{"formula": "bare Ru(0001) surface", "case": "reaction Hf(OtBu)4 → C16H35HfO4* + H* (by C-H scission; Hf(OtBu)4 = tetrakis(tert-butoxo)hafnium) at a full inhibitor layer of butanal (bound by butanal → C4H7O* + ½ H2; 3.8 per nm²), less one molecule per cell,, 1.57 nm² supercell", "xc": "r2SCAN+rVV10", "reacting C-H distance at the transition state [Å]": 1.55, "reacting H-Ru distance at the transition state [Å]": 1.62, "reacting C-Ru distance at the transition state [Å]": 2.24}
{"formula": "bare W(110) surface", "case": "reaction Hf(NMe2)4 → C8H23HfN4* + H* (by C-H scission; Hf(NMe2)4 = tetrakis(dimethylamido)hafnium) at a full inhibitor layer of pyridine (bound by pyridine → C5H4N* + ½ H2; 4.7 per nm²), 1.48 nm² supercell", "xc": "r2SCAN+rVV10", "remark": "the inhibitors move aside, over an unknown barrier", "reacting C-H distance at the transition state [Å]": 1.66, "reacting H-W distance at the transition state [Å]": 2.64, "reacting C-W distance at the transition state [Å]": 2.69}